trigonal Re1 S2 Ta1 Te2 (P3m1, #156) ((0001) biaxial strain, ε = -1.5%) was studied in LDA, where its calculated band gap equals 0.0 eV. cubic calcium rhodium oxide CaRh2O4 (Fd-3m, #227) (+4.5% [001]/[110] shear strain) was studied in HSE06@PBE, where its calculated band gap equals 2.8 eV. Within HSE06, Ge2SnTiO6 (Fm-3m) (at 3 GPa) is found to have a calculated band gap of 3.2 eV. ilmenite potassium metaantimonate was studied in HSE06, where its calculated band gap equals 4.6 eV.